Calculated properties

Within r²SCAN, Hf3ZrOs5Sn (space group R-3m, rhombohedral) is found to have a ΔE_f of -0.58 eV/atom. Within r²SCAN, K2RuTaO6 (space group Fm-3m, cubic) is found to have a D_calc of 6.21 g/cm^3 and an atomisation energy per atom of 5.46 eV/atom.